Calculated properties

an Al self-adatom on Al(110) was studied in r2SCAN+rVV10, where its distance to the nearest Al atom (at the easiest hop's saddle) equals 2.55 Å, its height above the clean surface's outermost atom (at the easiest hop's saddle) equals 1.45 Å and its magnitude of its Hirshfeld spin moment (at the easiest hop's saddle) equals 0.00 μB.
Nᵢ in α-quartz O₂Si (lowest-energy configuration for each charge state) was studied in HSE06 (remark: not checked against measurements), where its transition level above valence band (+1/0) equals 2.29 eV, its pressure coefficient of the transition level's height above the valence band (+1/0) equals 16 meV/GPa and its pressure coefficient of the transition level's depth below the conduction band (+1/0) equals 89 meV/GPa.
gaseous VO(OH)2 (name: dihydroxooxovanadium) was studied in r2SCAN-D4//ωB97X-D3(BJ) (remark: not checked against measurements), where its vertical ionization energy equals 8.81 eV, its adiabatic ionization energy equals 8.54 eV, its vertical electron affinity equals 0.64 eV, its adiabatic electron affinity equals 1.01 eV and its anion vertical detachment energy equals 1.55 eV.
The reaction O(surface) + 2 HF(g) → 2 F(surface) + H2O(g) on initially bare wurtzite ZnO(101̄0) with 6.0 O per 100 Å² each replaced by 2 F (1.34 nm^2 surface supercell) was studied in HSE06//r2SCAN+rVV10 (remark: not checked against measurements), where its mean reaction energy (from zero up to this coverage) equals -1.69 eV and its mean reaction energy (from 4.5 per nm² up to this coverage) equals -2.46 eV.
Within PBE0-D3(BJ)/SMD//B3LYP-D4, the reaction in which peroxyacetic acid oxidizes the Ge–Si bond of Ge(OSiH₃)₂(SiH₃)-SiH₃, a molecular model of SiGe underneath its native oxide, in water (alternative to the lowest reaction path found, via single-step oxidation, 3 extra explicit waters, c(etchant) = 1 mol/L) (remark: this method missed its lab check; ωB97M-V's barriers for Ge and SiGe are far above those from measured etch rates) is found to have a Gibbs energy barrier at 25 °C (largest rise from the reactants or any minimum reached first) of 78.7 kJ/mol.
Within HSE06, oxygen ad-atom on a single freestanding sheet of 2H-phase WSe₂ (remark: the same atoms are lower as another defect; such sites, shapes and spins missed their lab check) is found to have a net spin moment (charge 0) of 0.0 μB, a distance from the O atom to its nearest neighbour, Se (charge 0) of 1.64 Å, a height of the O atom above the sheet's outer atomic plane (charge 0) of 1.50 Å, a Bader charge of the O atom (charge 0) of -1.00 e, a net spin moment (charge -1) of 1 μB and a distance from the O atom to its nearest neighbour, Se (charge -1) of 1.65 Å.
A C atom (in C2F3O2; bonded to 2 O and C) of reacted CF3COOH (split into C2F3O2 (on Ti) and H (on N)) on bare TiN(100) (coverage 0.86 per nm²) was studied in PBEsol ΔSCF on r2SCAN+rVV10 geometries (remark: its lab check passed, but had no case like this; other products may be lower), where its core-level C 1s binding energy (from the Fermi level, calibrated to one measured line) equals 287.58 eV.
Within RPBE ΔSCF on r2SCAN+rVV10 geometries, a surface Al atom (bonded to 6 Ru and 2 Al, and to O of the adsorbate; level with the adsorbate-free surface's top heavy atom; one of 2 alike) beside reacted H2O2 (split into 2 × OH (on Al and Ru)) on pristine RuAl (110) facet (surface concentration Γ = 1.00 nm⁻²) (remark: its lab check passed, but had no case like this; its calibration, in a metal, may not carry over; other products may be lower) is found to have a core-level Al 2p3/2 binding energy (from the Fermi level, calibrated to one measured line) of 72.38 eV.